First-principles data

nonpolar orthorhombic Pbcn HfO2 co-doped with 3.12 cat.% La and 3.12 cat.% Y and charge-compensated by vacancies on 1.56% of the oxygen sites, stress-free, one quasi-random Hf30LaYO63 cell / r2SCAN+rVV10 / average Bader charge per La atom 2.14 e / average Bader charge per Hf atom 2.73 e / average Bader charge per Y atom 2.27 e / average Bader charge per O atom -1.37 e
(La, H)-codoped Pbcn Hf0.5Zr0.5O2 with 6.25% of the cations replaced by La and 3.12% of the anions by H, stress-free, one quasi-random Hf15Zr15La2O62H2 cell / r2SCAN+rVV10 / average Bader charge per La atom 2.15 e / average Bader charge per Hf atom 2.73 e / average Bader charge per Zr atom 2.69 e / average Bader charge per O atom -1.36 e / average Bader charge per H atom -0.63 e
tetragonal (P42/nmc) HfO2 with La on 6.25% of the cation sites and P on 6.25% of the cation sites, stress-free, one quasi-random Hf28La2P2O64 cell / r2SCAN+rVV10 (remark: the tetragonal cell is distorted, and is tetragonal only on average) / average Bader charge per La atom 2.17 e / average Bader charge per Hf atom 2.73 e / average Bader charge per P atom 3.88 e / average Bader charge per O atom -1.39 e